compound & space group & system & theory & remark & result \\
\hline
Bi2SnCu & I-42d, #122 & - & LDA & - & N(E) within ~0.2 eV of E_F 0.515 states/eV per atom \\
InSb & P-6m2, #187 & lattice fixed to that of InBi & HISS+SOC & - & N(E) within ~0.2 eV of E_F 0.455 states/eV per atom; average electron speed at the Fermi level 11.57 10⁵ m/s \\
WPd3 & Pm-3n & - & LDA & - & N(E) within ~0.2 eV of E_F 0.353 states/eV per atom \\
Pb2Se3 & R-3c, #167 & (0001) in-plane biaxial strain of -0.5% & LDA & - & N(E) within ~0.2 eV of E_F 0.871 states/eV per atom \\
BaSbAs2 & C2/m & - & HSE & - & N(E) within ~0.2 eV of E_F 0.021 states/eV per atom \\
GaCo6MgC2 & Fm-3m, #225 & +1.5% [111] uniaxial strain & r²SCAN & - & N(E) within ~0.2 eV of E_F 0.470 states/eV per atom; spin polarization ratio near the Fermi energy 22.98 %; highest spin magnetic moment among all atomic sites 0.977 Bohr magnetons \\
LaPd3B & Pm-3m & - & GGA-PBEsol & - & N(E) within ~0.2 eV of E_F 0.887 states/eV per atom \\
V8CrMo & C2/m & - & SG4 & - & N(E) within ~0.2 eV of E_F 1.411 states/eV per atom \\
RuLi4O4 & I4/m, #87 & - & GGA-PBEsol & - & N(E) within ~0.2 eV of E_F 0.327 states/eV per atom; spin polarization ratio near the Fermi energy 83.56 %; Voigt–Reuss–Hill shear modulus 29.19 GPa; VRH-averaged elastic modulus E 77.64 GPa; stiffness matrix element C11 124.2 GPa; stiffness matrix element C12 64.69 GPa \\
In4NP2Sb & Pm, #6 & - & optPBE-vdW & - & N(E) within ~0.2 eV of E_F 0.187 states/eV per atom \\
CrMnPt6 & P4/mmm & +2% biaxial strain in the (110) plane, other dimensions held & r²SCAN & - & N(E) within ~0.2 eV of E_F 1.152 states/eV per atom; spin polarization ratio near the Fermi energy 39.81 %; highest spin magnetic moment among all atomic sites 4.131 Bohr magnetons; avg. in-plane stress (+ = tension) 9.345 GPa \\
Hf6Sb2As & P-62m, #189 & - & rev-vdW-DF2 & - & N(E) within ~0.2 eV of E_F 0.818 states/eV per atom \\
NiPd2RhFe4 & P4/mmm, #123 & - & r²SCAN & - & N(E) within ~0.2 eV of E_F 0.657 states/eV per atom; spin polarization ratio near the Fermi energy -55.89 %; highest spin magnetic moment among all atomic sites 3.090 Bohr magnetons \\
SrCd5Bi4 & P-3m1 & +0.5% uniaxial strain along [11-20] & r²SCAN & - & N(E) within ~0.2 eV of E_F 0.231 states/eV per atom; strain energy 0.047 meV per atom; uniaxial stress σ (positive in tension) 0.159 GPa \\
GaNiAgSc & P63mc, #186 & - & GGA-PBEsol & - & N(E) within ~0.2 eV of E_F 0.561 states/eV per atom \\
Ni3ZnS4 & P-43m, #215 & - & SOGGA & - & N(E) within ~0.2 eV of E_F 0.843 states/eV per atom \\
Al4Co5Ti & P4/mmm, #123 & - & GGA-PBEsol & - & N(E) within ~0.2 eV of E_F 0.577 states/eV per atom; spin polarization ratio near the Fermi energy 10.29 %; highest spin magnetic moment among all atomic sites 0.209 Bohr magnetons \\
ZrTi2N3 & I4/mmm & -1.5% uniaxial strain along [110] & GGA-PBEsol & - & N(E) within ~0.2 eV of E_F 0.381 states/eV per atom; strain energy 4.016 meV per atom; uniaxial stress σ (positive in tension) -8.668 GPa \\
Ti2SiN & R-3m, #166 & lattice fixed to that of Ti2GeN & r2SCAN-L & - & N(E) within ~0.2 eV of E_F 0.750 states/eV per atom; average electron speed at the Fermi level 3.645 10⁵ m/s \\
SnAuCu & I4/mmm, #139 & (001) plane strained biaxially by +3%, remaining dimensions unchanged & LDA & - & N(E) within ~0.2 eV of E_F 0.308 states/eV per atom; strain energy 20.35 meV per atom; avg. in-plane stress (+ = tension) 5.864 GPa \\
Pt7Cr & Fm-3m, #225 & - & GGA-PBEsol & - & N(E) within ~0.2 eV of E_F 1.471 states/eV per atom; Voigt–Reuss–Hill shear modulus 82.90 GPa; VRH-averaged elastic modulus E 225.7 GPa; stiffness matrix element C11 354.6 GPa; stiffness matrix element C12 228.5 GPa; stiffness matrix element C44 99.58 GPa \\
Bi2AuPt & P-3m1, #164 & - & HSE & - & N(E) within ~0.2 eV of E_F 0.329 states/eV per atom; average electron speed at the Fermi level 8.315 10⁵ m/s \\
Ge3S4Te2 & P3m1, #156 & (0001) plane strained biaxially by +1%, remaining dimensions unchanged & r2SCAN-L & - & N(E) within ~0.2 eV of E_F 0.530 states/eV per atom \\
Fe2Rh3Pt2 & C2/m & - & HSE & not the ground state & N(E) within ~0.2 eV of E_F 0.410 states/eV per atom; spin polarization ratio near the Fermi energy -34.38 %; highest spin magnetic moment among all atomic sites 3.695 Bohr magnetons \\